a silicon vacancy close to the Si(111)/SiO2 interface (0.7 Å into the Si from interface 2, at a site bonded to 1 O + 3 Si) was studied in DFT-HSE06 (remark: one site in one model; shallow levels aren't counted), where its stable charge with the Fermi level at the VBM of Si equals 0.00 e and its stable charge with the Fermi level at the CBM of Si equals -1 e.
a Si vacancy with added 3 H near the interface of HfSiO4 on Si(001) (3.1 Å into the Si from interface 1, the upper (001) face of Si against HfSiO4) was studied in HISS (remark: one site in one model; shallow levels aren't counted), where its stable charge with the Fermi level at the VBM of Si equals 1 e and its stable charge with the Fermi level at the CBM of Si equals -1 e.
an O vacancy near the interface of ZrO2/SiO2 on Si(001) (2.3 Å into the amorphous SiO2 from interface 3, the second interface of SiO2 with ZrO2, at a site bonded to 2 Si) was studied in HISS (remark: one site in one model; shallow levels aren't counted; includes a wider rearrangement of the stack), where its stable charge with the Fermi level at the VBM of Si equals 2 e and its stable charge with the Fermi level at the CBM of Si equals 0.00 e.
Within DFT-HSE06, a Si vacancy near the interface of Si4O5N2 on Si(001) (1.0 Å into the Si from interface 1, at a site bonded to 1 O + 3 Si) (remark: one site in one model; shallow levels aren't counted) is found to have a stable charge with the Fermi level at the VBM of Si of 1 e and a stable charge with the Fermi level at the CBM of Si of 0.00 e.